1. Au<sub>2</sub>Al(110) slab [Fm-3m], d<sub>slab</sub> = 17.0 Å: HSE03 (remark: doubtful: it includes the strain energy of another functional's geometry) surface energy 0.84 J/m²
2. fluorite PaO<sub>2</sub>(110) slab, d<sub>slab</sub> = 9.5 Å: MS-PBEl (remark: doubtful: it includes the strain energy of another functional's geometry) surface energy 1.27 J/m²
3. SrSbAsO<sub>6</sub>(11-20) slab [P312], d<sub>slab</sub> = 7.7 Å: HSEsol (remark: doubtful: it includes the strain energy of another functional's geometry) surface energy 1.20 J/m²
4. LaTaN<sub>2</sub>O(010) slab [Pbcm], d<sub>slab</sub> = 11.2 Å: TM (remark: doubtful: it includes the strain energy of another functional's geometry) surface energy 1.52 J/m²
5. K<sub>2</sub>MgGeS<sub>4</sub>(100) slab [I-42m], d<sub>slab</sub> = 11.4 Å: SevenNet-l3i5 (machine-learned potential) surface energy 0.17 J/m²
6. Ba<sub>2</sub>NbN<sub>3</sub>(001) slab [C2/c], d<sub>slab</sub> = 6.6 Å: DFT (PBEsol) surface energy 0.70 J/m²
7. MnFeGe(010) slab [Pmmn], d<sub>slab</sub> = 9.4 Å: DFT (LDA) (remark: doubtful: it includes the strain energy of another functional's geometry) surface energy 2.51 J/m²
8. Hf<sub>4</sub>NbC<sub>5</sub>(100) slab [I4/m], d<sub>slab</sub> = 3.6 Å: hybrid DFT (HSE06) (remark: doubtful: it includes the strain energy of another functional's geometry) surface energy 2.83 J/m²
9. Nb<sub>5</sub>TiC<sub>6</sub>(010) slab [C2/m], d<sub>slab</sub> = 4.7 Å: PET-OMat-S (machine-learned potential) surface energy 3.07 J/m²
10. MgScPtAu(110) slab [F-43m], d<sub>slab</sub> = 4.6 Å: MACE-MPA-0 (machine-learned potential) surface energy 0.96 J/m²
11. InAl<sub>2</sub>NAs<sub>2</sub>(11-20) slab [P3m1], d<sub>slab</sub> = 3.9 Å: PET-OMat-S (machine-learned potential) surface energy 0.46 J/m²
12. ordered CdSe<sub>0.8</sub>Te<sub>0.2</sub>(100) slab [I-4], d<sub>slab</sub> = 14.6 Å: hybrid DFT (HSE06) surface energy 0.59 J/m²
13. Ra<sub>2</sub>Si(311) slab [Fm-3m], d<sub>slab</sub> = 9.7 Å: PET-MAD-S 1.6 (machine-learned potential) surface energy 0.38 J/m²
14. Cu3Au-type TiIr<sub>3</sub>(111) slab, d<sub>slab</sub> = 8.9 Å: r²SCAN+rVV10 surface energy 3.14 J/m²
15. Y<sub>2</sub>Ni<sub>6</sub>B(111) slab [Fm-3m], d<sub>slab</sub> = 13.4 Å: hybrid DFT (HSE06) (remark: doubtful: it includes the strain energy of another functional's geometry) surface energy 1.32 J/m²
16. ZnMoO4 [P2/c], (001) surface, 9.7 Å film: HSEsol (remark: doubtful: it includes the strain energy of another functional's geometry) surface energy 0.81 J/m²
17. ScZr5N6 [C2/m], (010) surface, 9.6 Å film: SevenNet-l3i5 (machine-learned potential) surface energy 2.30 J/m²
18. Rb<sub>5</sub>H<sub>3</sub>Cl<sub>2</sub>(010) slab [C2/m], d<sub>slab</sub> = 6.5 Å: PET-OMAD-S+D3(BJ) (machine-learned potential) (remark: doubtful: the cells may differ in a second way, such as a distortion that only some of them made, so their differences needn't come from the stated change) surface energy 0.37 J/m²
19. Yb<sub>5</sub>Si<sub>3</sub>(10-11) slab [P6<sub>3</sub>/mcm], d<sub>slab</sub> = 7.1 Å: hybrid DFT (HSE06) (remark: doubtful: it includes the strain energy of another functional's geometry) surface energy 0.84 J/m²
20. Mg<sub>4</sub>Co(001) slab [C2/c], d<sub>slab</sub> = 3.9 Å: EAM (force field) surface energy 0.57 J/m²
21. Rh<sub>8</sub>Sn(110) slab [I4/mmm], d<sub>slab</sub> = 11.5 Å: DFT (r2SCAN) surface energy 2.50 J/m²
22. AgBiOSe(101) slab [P4/nmm], d<sub>slab</sub> = 3.7 Å: DFT (PBEsol) surface energy 0.50 J/m²
23. LaTl<sub>5</sub>Te<sub>4</sub>(010) slab [C2/m], d<sub>slab</sub> = 4.6 Å: DFT (PBEsol) surface energy 0.28 J/m²
24. ZrCrB(001) slab [P4/nmm], d<sub>slab</sub> = 13.4 Å: rev-vdW-DF2 (remark: doubtful: it includes the strain energy of another functional's geometry) surface energy 2.02 J/m²